Simulation summary

[r2SCAN+U] YNiCoO4 (space group I-4m2): net spin moment = 0.0 μB per atom
[r2SCAN+U] Mg11Mn7V6O24 (space group P-4m2, no. 115): net spin moment = 0.4 μB per atom